Simulation summary

## indium aluminum phosphide (In2AlP3) in I-4m2
an estimate of the branch point (r2SCAN+rVV10) results
height of the branch point above the valence-band top: 0.58 eV

## GaP (gallium phosphide)
an estimate of the branch point (r2SCAN+rVV10) results
height of the branch point above the valence-band top: 0.41 eV

## AsBePSn in Cc
an estimate of the branch point (r2SCAN) results
height of the branch point above the valence-band top: 0.08 eV

## ordered ZnSe0.25S0.75 in I-42m
an estimate of the branch point (r2SCAN) results
height of the branch point above the valence-band top: 1.48 eV

## hexagonal InGaO3 in P63/mmc
an estimate of the branch point (r2SCAN) results
height of the branch point above the valence-band top: 2.89 eV

## ordered Cd0.125Zn0.875Se in F-43m
an estimate of the branch point (r2SCAN) results
height of the branch point above the valence-band top: 1.25 eV

## cubic zinc sulfide
an estimate of the branch point (r2SCAN) results
height of the branch point above the valence-band top: 1.56 eV

## ordered ZnSe0.8S0.2 in R3m
an estimate of the branch point (r2SCAN) results
height of the branch point above the valence-band top: 1.23 eV

## Zn8TeSe7 in F-43m
an estimate of the branch point (r2SCAN) results
height of the branch point above the valence-band top: 1.09 eV